Calculated properties

ZnSe (F-43m) with 6.25% of the Se atoms replaced by P (1.4×10²¹ cm⁻³), neutral dopants in a periodic supercell, undoped r2SCAN lattice parameters, without SOC | HSE06 on r2SCAN geometries (remark: this method missed its lab check) | calculated bandgap shift upon doping, measured between the host-like band edges -0.078 eV
MgZnO₂:Sb (space group Pmc2₁) with Sb substituting 6.25% of Zn, [Sb_Zn] = 1.3×10²¹ cm⁻³, ordered alloy, periodic neutral dopants, undoped r2SCAN lattice, site symmetry m, no SOC | TASK on r2SCAN geometries (remark: the same calculation in HSE06 missed its lab check; another form is close in energy, and other methods may prefer it; dopant states pin the Fermi level, so the carrier count is an estimate) | calculated bandgap shift upon doping, measured between the host-like band edges 0.241 eV
GaAs (F-43m) with 6.25% of the Ga atoms replaced by Ca (1.4×10²¹ cm⁻³), neutral dopants in a periodic supercell, undoped r2SCAN lattice parameters, without SOC | TASK on r2SCAN geometries (remark: the same calculation in HSE06 missed its lab check) | calculated bandgap shift upon doping, measured between the host-like band edges 0.047 eV
silicon-doped InAlP₂ (P-4m2) containing 6.8×10²⁰ cm⁻³ of substitutional Si_In (6.25% of that sublattice), chemically ordered alloy, periodic neutral impurities, r2SCAN lattice of the undoped host, spin-orbit coupling neglected | TASK on r2SCAN geometries (remark: the same calculation in HSE06 missed its lab check; the band edge that is followed isn't the host's outermost in this method) | calculated bandgap shift upon doping, measured between the host-like band edges -0.071 eV